r2SCAN gives Ba2ZrTiO6 (space group P4/mmm) (+2% uniaxial strain along [001]) a mean transverse strain ε_trans of -0.446 %.